When a Ga vacancy with added 2 H near the interface of Si3N4 on the polar faces of Al0.25Ga0.75N (in the Al$_{0.25}$Ga$_{0.75}$N layer, 3.2 Å from its metal-polar (0001) boundary with Si$_3$N$_4$ (interface 1)) is calculated with HISS (remark: one site in one model; the defect moves or rebonds away from this site; not checked against measurements), the binding energy (positive if bound) relative to 2 free H atoms (Fermi level at the VBM of Al0.25Ga0.75N) is 6.89 eV.

We ran RPBE//rev-vdW-DF2 on the reaction Al(C$_2$H$_5$)Cl$_2$* → Al(C$_2$H$_5$)Cl* + Cl* on Al-terminated D023-ZrAl$_3$(110) and found that its activation barrier from the adsorbed reactant is 0.09 eV and its energy of the transition state relative to the gas-phase reactant is -0.96 eV.